Calculations on ordered SnS0.2SeTe0.8 (P3m1) ((0001) biaxial strain, ε = +2%) with MN15-L yield a DOS within ~0.4 eV of EF of 0.176 states/eV per atom.